Calculated properties

Formula  Space group  Functional  Remark  Formation energy [eV per atom]
MgHg2Te3  Imm2  PBEsol+D3(BJ)  -  -0.27
LuSbSe  I4/mmm  SevenNet-0 (machine-learned potential)  -  -1.18
InCuPd₂  P4/mmm  HSE06  -  -0.57
AuPt2  C2/m  HSE06  -  0.09
Al₄In₂P₅As  P3m1  HSE06  doubtful: it includes the strain energy of another functional's geometry  -0.56
TaCuN₂  I4₁/amd  r2SCAN+SOC  doubtful: it includes the strain energy of another functional's geometry  -0.62
GaInZnTe₃S  P1  HSE06  -  -0.56
Sc2RuCu2  I4/mmm  r2SCAN+SOC  -  -0.45
AuCuGa2TeSe3  Cm  r2SCAN  -  -0.40
RhPt2Ga2  P-3m1  vdW-DF3-opt1  -  -0.51
PdNb₂Ti₃  P4/mmm  PBEsol  -  -0.20
Sn₂Al₃CoY₃  P6̄2m  MS2  -  -0.67